Compound	Space group	Method	Remark	net magnetic moment μ [μB per atom]
In₄GeAs₃	No. 121	r²SCAN+rVV10	-	0.00
LiAl4	I4/m	r²SCAN	-	0.00
Tl2VO3	Pm	r²SCAN+U	the magnetic order is undecided	0.17
MgZnTi₂O₆	No. 146	HSE	-	0.00
Ca₂Th₃P₄	No. 166	r²SCAN	-	0.00
Pb(IO₃)₂	No. 4	r²SCAN+rVV10	-	0.00
MgCdZnAs2	I41/acd	r²SCAN+rVV10	-	0.00
ThHfO₄	No. 88	r²SCAN	-	0.00